DFT results

HSE06 hybrid DFT predicts that MoN2 (P-6m2) has a calculated lowest direct bandgap of 1.76 eV.